Simulation summary

At the DFT (PBEsol) level, the CoCr(0 0 1) surface (Pmma, #51) (d_slab = 17.2 Å) shows a surface energy γ of 3.4 J/m².

According to r2SCAN meta-GGA, the TlLi(1 1 0) surface (Pm3̄m, #221) (d_slab = 21.7 Å) (remark: doubtful) has a surface energy γ of 0.4 J/m².

At the PET-OMat-S (machine-learned potential) level, the Sn₃Ru₄Sc(1 0 0) surface (I4/mmm, #139) (d_slab = 9.0 Å) shows a surface energy γ of 1.5 J/m².

At the DFT (PBEsol) level, the (11-20) surface of LaAuSn (P63mc) (4.8 Å film) shows a surface energy γ of 1.1 J/m².

At the HSE06 hybrid DFT level, the (010) surface of SrS3 (Aea2) (8.1 Å film) shows a surface energy γ of 0.2 J/m².

At the r²SCAN+D3(BJ) level, the IrTaGe(1 1 0) surface (F4̄3m, #216) (d_slab = 6.3 Å) shows a surface energy γ of 2.9 J/m².

According to r²SCAN+rVV10, the perovskite PbCaO₃(0 0 1) surface (d_slab = 11.3 Å) has a surface energy γ of 1.3 J/m².

According to BEEF-vdW, the Al₂In₂PSb₃(0 1 0) surface (Cm, #8) (d_slab = 4.4 Å) (remark: doubtful: it includes the strain energy of another functional's geometry) has a surface energy γ of 0.4 J/m².

According to PET-OMat-S (machine-learned potential), the TiSi(0 1 0) surface (Cmcm, #63) (d_slab = 4.7 Å) has a surface energy γ of 1.6 J/m².

At the HSE06 hybrid DFT level, the (0001) surface of Sc4HfAl2 (R-3m) (14.5 Å film) (remark: doubtful: it includes the strain energy of another functional's geometry) shows a surface energy γ of 1.3 J/m².

According to HSE06 hybrid DFT, the (010) surface of Mg2Ag3In (Cmmm) (13.9 Å film) (remark: doubtful: it includes the strain energy of another functional's geometry) has a surface energy γ of 0.7 J/m².

At the r2SCAN meta-GGA level, the (110) surface of Sr3YZn4 (P4/mmm) (7.9 Å film) shows a surface energy γ of 0.7 J/m².

At the HSE06 hybrid DFT level, the (100) surface of Rb2NbO3F (I4mm) (8.0 Å film) shows a surface energy γ of 0.4 J/m².

At the MACE-MPA-0 (machine-learned potential) level, the (010) surface of GaAl2B2N5 (Imm2) (14.3 Å film) shows a surface energy γ of 2.4 J/m².

At the HSE06 hybrid DFT level, the YLa₂Mg(1 0 0) surface (I4̄m2, #119) (d_slab = 9.9 Å) (remark: doubtful: it includes the strain energy of another functional's geometry) shows a surface energy γ of 0.8 J/m².

According to PBEsol+D3, the (10-10) surface of Zn6Se5Te (P31m) (18.1 Å film) (remark: doubtful: it includes the strain energy of another functional's geometry) has a surface energy γ of 0.6 J/m².